Within r2SCAN meta-GGA, the neutral S vacancy (VS) in CrNb4S8 in P63/mmc, hexagonal (4f site at (1/3, 2/3, 0.12), S-rich limit) is found to have a defect formation energy of 3.43 eV. Within r2SCAN meta-GGA, the (001) Os4Al13 surface in C2/m, monoclinic (top layer Al, then Al and Al) is found to have a tensile surface stress averaged over directions of 1.2 N/m. Within r2SCAN meta-GGA, a Si–Ge defect pair (SiLa–GeLa) in hexagonal lanthanum sesquioxide is found to have a metastable transition level above valence band (+2/+1) of 2.81 eV and a metastable transition level above valence band (+1/0) of 1.68 eV. Within HSE06 hybrid DFT, a H–La defect pair (H(i)–La(Ca)) in fluorite calcium difluoride is found to have a metastable transition level above valence band (+1/0) of 4.73 eV and a metastable transition level below conduction band (+1/0) of 4.72 eV.